First-principles data

* peroxide-type STH defect (q = +2) in a-InGaZnO (In/Ga/Zn = 2/1/1): HSE (remark: a learned potential made the glass; not checked against measurements, and a related check on crystals missed) SD of ε(+2/0) over sites at the valence band top 0.16 eV, SD of ε(+2/0) − E_VBM over sites at the valence band top 0.10 eV